Computed values

With ωB97M-V//ωB97X-D3(BJ), we obtain for the gas-phase dissociative ionization e⁻ + Zn(OH)(dmap) → Zn(OH) + dmap⁺ (rearranged) + 2 e⁻ (dmap: 1-dimethylamino-2-propoxo) (remark: not checked against measurements) a thermochemical threshold energy at 0 K of 9.01 eV. With PBE0-D3(BJ)//ωB97X-D3(BJ), we obtain for the gas-phase dissociative ionization e⁻ + GeH2(PMe3) → GeH2⁺ (as loosely held pieces) + PMe3 + 2 e⁻ (remark: not checked against measurements) a thermochemical threshold energy at 0 K of 10.43 eV. Calculations on the gas-phase dissociative electron attachment e⁻ + AlMe2(OSiMe3) → AlMe2⁻ + OSiMe3 with PBE0-D3(BJ)//ωB97X-D3(BJ) (remark: not checked against measurements) yield a thermochemical threshold energy at 0 K of 4.83 eV. Calculations on the process e⁻ + SnCl3(OCH2CF3) → SnCl3⁻ + OCH2CF3 (DEA, gas phase) with r2SCAN-D4//ωB97X-D3(BJ) (remark: not checked against measurements) yield a thermochemical threshold energy at 0 K of -1.07 eV.